First-principles data

1. Hg2Mg2S3Se (P3m1): PET-OMAD-S (machine-learned potential) (remark: without LO-TO splitting) top optical phonon 341 cm-1